Si$_2$CGe in P3m1, no. 156, Ge-site Bi, 1/9 substitution by PET-OMat-S (machine-learned potential) → ΔE$_{sub}$ 2.5 eV
BAlN$_2$ in P$\bar{4}$m2, no. 115, Al-site Ge, ε$_{biaxial}$ = -1%, strain plane (001) in the ordered-cell basis, doping level 1/8 by DFT-PBE (remark: doubtful: it includes the strain energy of another functional's geometry) → ΔE$_{sub}$ 4.9 eV
Al$_6$PAs$_3$Sb$_2$ in P1, no. 1, As-site Se (site 3 of 3), 1/9 substitution by DFT-PBE → ΔE$_{sub}$ 0.5 eV
Sn$_2$Zr$_2$S$_5$Se$_3$ in Cm, no. 8, S-site Cl (site 2 of 3), 1/10 substitution by SevenNet-0 (machine-learned potential) → ΔE$_{sub}$ -0.8 eV